- GeS2 glass, reaction Ge-S + HBr → Ge-Br + H-S of one molecule with one Ge-S bond, scission of a representative 2.27 Å bond, with 4 S around the attacked germanium and 2 Ge subtending 82° at the leaving sulfur: r2SCAN on r2SCAN+rVV10 geometries (remark: not checked against measurements; a learned potential made the glass) initial-state energy (molecule next to the bond) referenced to the free gas and the bare glass -0.03 eV
- B impurity at the coincidence interface of (111)-oriented Rh and (0001)-oriented Ti, preferred site, one solute per 1.00 nm², interface cell of 16:13 surface cells, relative rotation 13.9°, strain applied to Ti 1.6% and 1.6%: DFT-r2SCAN (remark: an idealized interface, with no sites tried inside the Ti; a lower structure may exist) shortest B-Rh distance from the solute 2.01 Å, QTAIM charge of the B solute 0.25 e, Hirshfeld-projected local moment on the B impurity atom 0.00 μB, B solute Voronoi volume 8.6 Å^3
- 4H-SiC in P63mc, N on C's site next to O on C's site, 4H polytype, charge -1, C1 symmetry, atom: the defect's N, with 3 Si as neighbours: DFT-r2SCAN highest local vibrational mode (LVM) frequency with only this atom allowed to move 798 cm⁻¹, ν̃_E (intermediate-stiffness axis, all other atoms fixed) 747 cm⁻¹, Einstein-oscillator wavenumber ν̃_E for one atom vibrating along its axis of smallest force constant in an otherwise rigid lattice 462 cm⁻¹
- GeSe2 glass, reaction Se-Se + H2S → Se-SH + H-Se of one molecule with one Se-Se bond, at one 2.36 Å bond picked as typical, with the attacked Se bonded to 1 Ge and 1 Se, and the leaving Se to 1 Se and 1 Ge at an angle of 101° to the bond: rev-vdW-DF2 on r2SCAN+rVV10 geometries (remark: the same calculation in r2SCAN+rVV10 missed its lab check on reaction energies; a learned potential made the glass) reaction energy ΔE referenced to the isolated molecule and the bare glass, negative if favorable 0.23 eV
- B_Si–H complex near the Si(001)/Si4O5N2 interface, depth in Si = 3.5 Å, relative to interface 1: TASK (remark: one site in one model; shallow levels aren't counted) charge state of lowest formation energy over the whole Si band gap 0.00 e
- amorphous In-Ga-Zn oxide (In:Ga:Zn = 4:1:1), Zn atom (bonded to 4 O at 1.91 to 2.10 Å), defect-free, quenched sample 6: r2SCAN with semicore states (remark: such values missed their lab check; a learned potential made the glass; the sign means little, as η is near 1) QCC C_Q for Zn-67 25.4 MHz
- O vacancy with added 2 F near the interface of SiO2 on Si0.75Ge0.25(001) strained to Si, depth in a-SiO2 = 1.8 Å, relative to interface 1: DFT-HSE06 (remark: one site in one model; shallow levels aren't counted; its depth differs with its charge) equilibrium defect charge state across the full band gap of Si0.75Ge0.25 0.00 e
- clean Au(111), reaction N2H4 → NH2* + NH2* (dissociative adsorption), 1.16 nm² supercell: r2SCAN+rVV10 (remark: not checked against measurements) adsorption energy before reaction, E(adsorbed) − E(separated) -0.87 eV, reaction energy with the separated reactants as the zero of energy, to the product 0.50 eV, E_rxn at the most stable site found (product vs. separated reactants) -0.62 eV
- amorphous InGaZnO4 with a low mass density of 5.53 g cm⁻³, Zn atom (with a share of the trapped electrons; neighbours O at 1.95, 2.23 and 2.27 Å; nearest metal Ga at 2.40 Å; 1.78 Å from the defect) at an O vacancy with one H 2.7 Å away (charge -1; as H on metal; the missing O was bonded to 1 Ga and 2 Zn; the metals nearest to the vacant site are Ga at 1.4 Å, Zn at 1.8 Å, Ga at 2.9 Å, Zn at 3.4 Å and Ga at 3.7 Å): DFT-r2SCAN (remark: such values missed their lab check; a learned potential made the glass; metals trap two of the electrons, and in HSE06 such forms are almost never as stable as charge +1) QCC C_Q for Zn-67 -36.8 MHz, quadrupolar asymmetry parameter η_Q 0.14
- Ga2O3 in the amorphous phase, Ga atom (bonded to 4 O; 2.40 Å from the defect) at an O vacancy holding two H (charge 0; as two H on metals; the missing O was bonded to 3 Ga; nearest metals Ga at 1.7 Å, Ga at 2.1 Å, Ga at 2.9 Å, Ga at 3.2 Å and Ga at 3.5 Å): DFT-r2SCAN (remark: not checked against measurements; a learned potential made the glass; with the core hole its sign may differ) initial-state Ga 1s binding energy relative to the average for gallium in the defect-free film 0.28 eV, initial-state chemical shift of the Ga 1s XPS binding energy from the same atom's defect-free value -0.13 eV
- rock-salt magnesium oxide, pair made of Ti incorporated on the Mg sublattice and an O monovacancy, charge 0, spin 1, about C4v symmetry, nucleus: O with 6 Mg at 2.09 to 2.12 Å, 3.59 Å from the atom with the most spin, mean of 4 alike: PBEsol on HSE06 geometries a_iso(¹⁷O) -3.95 MHz, uniaxial hyperfine constant b of the oxygen-17 nucleus (A∥ = a + 2b) -0.82 MHz, ¹⁷O quadrupole coupling constant -0.03 MHz, N↑ − N↓ in the atom's Voronoi cell 0.010 electrons
- zinc-blende InAs in F-43m, Br on As's site, charge +2, no free-carrier scattering, 1e20 defects/cm³: PBEsol (partly with r2SCAN force constants) + T-matrix and Boltzmann transport (remark: the same calculation in r2SCAN missed its lab check on dopants that give free carriers; the host's gap nearly or wholly closes in this functional) mean phonon-defect scattering rate at 0.5 THz (mass perturbation only) 0.00015 ns⁻¹, mean phonon-defect scattering rate at 1 THz (mass perturbation only) 0.0045 ns⁻¹, mean phonon-defect scattering rate at 1.5 THz (mass perturbation only) 0.066 ns⁻¹, mean phonon-defect scattering rate at 2 THz (mass perturbation only) 0.039 ns⁻¹